Calculated properties

Within r²SCAN, amorphous silicon tantalum scandium oxide (Si0.58Ta0.31Sc0.11O2.1) (remark: a learned potential made the glass) is found to have a calculated E_gap (incl. tail states) of 4.00 eV.
Within r²SCAN, a-Mg21.2Si15.5Ta4.1O53.4N5.9 (remark: a learned potential made the glass) is found to have a calculated E_gap (incl. tail states) of 3.53 eV.
a-Si20.6Al12.5Y7.3O37.6N22.1 was studied in HSE (remark: a learned potential made the glass), where its calculated E_gap (incl. tail states) equals 4.51 eV.
Within HSE, amorphous silicon aluminum titanium lanthanum oxide (Si0.6Al0.24Ti0.1La0.06O1.85) (remark: a learned potential made the glass) is found to have a calculated E_gap (incl. tail states) of 4.57 eV.
amorphous aluminum silicon lanthanum oxide (Al0.53Si0.4La0.07O1.7) was studied in HSE (remark: a learned potential made the glass), where its calculated E_gap (incl. tail states) equals 5.40 eV.
Within HSE, a-La17.9Si17.6Ti1.9O56.4N6.3 (remark: a learned potential made the glass) is found to have a calculated E_gap (incl. tail states) of 4.48 eV.
Within r²SCAN, a-La14.4Si14.4Ta8.1O48.7N14.5 (remark: a learned potential made the glass) is found to have a calculated E_gap (incl. tail states) of 2.98 eV.
Within r²SCAN, amorphous Al50La20Sc15Si15 oxide (remark: a learned potential made the glass) is found to have a calculated E_gap (incl. tail states) of 4.46 eV.
amorphous Si88La12 oxynitride with 20% N was studied in HSE (remark: a learned potential made the glass), where its calculated E_gap (incl. tail states) equals 4.76 eV.
amorphous Si63Mg37 oxynitride with 10% N was studied in HSE (remark: a learned potential made the glass), where its calculated E_gap (incl. tail states) equals 4.91 eV.
a-(Al0.36Y0.35Sc0.29)2O3 was studied in HSE (remark: a learned potential made the glass), where its calculated E_gap (incl. tail states) equals 5.20 eV.